Calculated properties

According to HSE06, a Be-on-Si substitution (Be_Si) in 4H-silicon carbide (4H polytype, charge -1, spin 1/2, on the hexagonal site of Si, about Cs symmetry, nucleus: Si with 4 C at 1.86 to 1.90 Å, 1.86 Å from the atom with the most spin) (remark: the isotropic part lacks core polarization) has an isotropic hyperfine constant a(²⁹Si) of 25.3 MHz and an anisotropic ²⁹Si hyperfine constant b (A∥ = a + 2b) of 0.59 MHz.

According to PBEsol on HSE06 geometries, a Zr-on-Si substitution complexed with a Hf-on-Si substitution (Zr_Si–Hf_Si) in alpha-quartz silicon dioxide (charge +1, spin 1/2, about C1 symmetry, nucleus: Si with 4 O at 1.61 Å, 4.21 Å from the atom with the most spin) (remark: the isotropic part lacks core polarization) has an isotropic hyperfine constant a(²⁹Si) of -0.13 MHz and an anisotropic ²⁹Si hyperfine constant b (A∥ = a + 2b) of -0.27 MHz.

According to r2SCAN on HSE06 geometries, La on Hf's site next to P on Si's site in HfSiO4 (I41/amd) (charge -1, spin 1/2, about C1 symmetry, nucleus: Si with 4 O at 1.62 to 1.63 Å, 3.29 Å from the atom with the most spin) (remark: this charge is never the stable one; the isotropic part lacks core polarization) has an isotropic hyperfine constant a(²⁹Si) of 1.30 MHz and an anisotropic ²⁹Si hyperfine constant b (A∥ = a + 2b) of -0.66 MHz.

At the HSE06 level, Ge on Si's site next to interstitial Cu in diamond cubic Si (Fd-3m) (charge 0, spin 1/2, about C2v symmetry, nucleus: Si with 4 Si at 2.36 to 2.39 Å and 1 Cu at 2.71 Å, 2.71 Å from the atom with the most spin) (remark: probably depends on the cell's size; the isotropic part lacks core polarization) shows an isotropic hyperfine constant a(²⁹Si) of -25.5 MHz and an anisotropic ²⁹Si hyperfine constant b (A∥ = a + 2b) of -0.31 MHz.